First-principles data

At the LDA level, CaSnSe2 (space group R-3m, No. 166) shows a formation energy per atom of -1.30 eV atom⁻¹.
According to r2SCAN+D3(BJ), CsAgOsO4 (space group I-4, No. 82) has a formation energy per atom of -0.99 eV atom⁻¹.
According to r²SCAN, Pd8SnGe (space group C2/m) has a formation energy per atom of -0.29 eV atom⁻¹.
At the GGA-PBEsol level, CsVOBr2Cl2 (space group C2, No. 5) shows a formation energy per atom of -1.59 eV atom⁻¹.